First-principles data

Within r2SCAN meta-GGA, Ca6TiO8 (space group Fm-3m) is found to have a Debye velocity vD of 5.36 km s⁻¹, a max. P-wave velocity VP over all directions of 8.20 km s⁻¹, a min. single-crystal sound speed (all directions) of 4.79 km s⁻¹, a polycrystalline specific acoustic impedance ρv_L of 26.9 MRayl and a Cahill minimum thermal conductivity κ_min at room temperature of 1.31 W m-1 K-1. Bi3Dy4Te (space group No. 139) was studied in r2SCAN meta-GGA, where its ħω_p (r²SCAN) equals 3.40 eV, its electrical resistivity of a square nanowire 8 nm wide at room temperature (r2SCAN) equals 45.0 μΩ·cm, its Ziman resistivity ρe-ph at T = 77 K (r²SCAN) equals 5.13 μΩ·cm, its Drude relaxation time at room temperature (r2SCAN) equals 16.8 fs, its temperature coefficient of the phonon-limited resistivity at room temperature in r2SCAN equals 0.345 % per K and its ratio of the largest to the smallest principal resistivity calculated with r2SCAN equals 1.01. Within r²SCAN, with independent particles, AgGa6Zn6 (space group No. 71) is found to have a thin-film extinction coefficient (k) at λ = 365 nm of 4.05 and a n (film, λ = 365 nm) of 0.84. Within r2SCAN meta-GGA, Fe6Ga2B (space group Fm-3m) is found to have a formation energy from the elements of -0.02 eV per atom. Within r2SCAN meta-GGA, Mo2O7Y2 (space group No. 227) is found to have a calculated bandgap energy of 0.00 eV. The (021) surface of Sc3Ni3Zn (space group Cmcm) (no spin) was studied in r2SCAN meta-GGA, where its workfunction equals 3.19 eV. A (100)-oriented surface of lithium zinc phosphate (LiZnPO4) (space group No. 33) was studied in r2SCAN meta-GGA, where its surface energy per unit area equals 0.68 J/m^2. Mg2TiO4 (space group C2/m) was studied in DD-RSH-CAM, where its calculated DD-RSH-CAM Eg(min. direct) − Eg(fundamental) equals 0.00 eV. BiIO2Sr (space group No. 63) was studied in r²SCAN's bands fitted to HSE06's (with spin-orbit coupling), where its HSE06+SOC band gap of the bands used equals 3.65 eV. Within r²SCAN, from the Fermi surface, Pd3S4 (space group No. 227) is found to have an average plasma frequency of 1.89 eV. Within HSE06 hybrid DFT, CaLa2O6Ti (space group No. 14) is found to have a formation energy from the elements of -3.41 eV per atom. La4As3S (space group Cmmm) was studied in GGA-PBEsol, where its ρ(300 K) equals 24.6 μΩ·cm.